DFT results

[PBEsol, with HSE06's band energies] YHSe (space group P-6m2, no. 187), carriers: holes: percentage of hole resistivity due to acoustic phonon scattering (rounded to the nearest 5%) = 5 %, hole density-of-states effective mass (HSE06 bands) = 0.30 m_0